Simulation summary

H₂O* on Cl-precovered Mo(110), 5.3 Cl nm⁻², 1.12 nm² cell by RPBE//rev-vdW-DF2 (remark: the same calculation in rev-vdW-DF2 missed its lab check on clean surfaces) -> adsorption energy ΔE_ads (exothermic negative) -0.09 eV, ΔΔE_ads vs. clean surface (positive = weaker binding) 0.20 eV
O₂ on Ru(0001) with 1.3 hfac nm⁻² preadsorbed, 1.59 nm² cell, hfac: hexafluoroacetylacetonate by optB88-vdW//rev-vdW-DF2 (remark: the same calculation in rev-vdW-DF2 missed its lab check on clean surfaces; an adsorbed state may be short-lived; it may split as it lands) -> adsorption energy ΔE_ads (exothermic negative) -2.27 eV